W (Im-3m, No. 229), random substitution of tungsten by tantalum, 6.0 defects per 100 lattice sites, static lattice, directionally averaged by PBEsol + Kubo-Greenwood (remark: the extrapolation to zero broadening is over 20% unsure; spin-orbit coupling, which is left out, would probably raise it) -> ρ_0 1.8 μΩ-cm, ρ_res/c (c = defect concentration) 0.30 μΩ cm per % of sites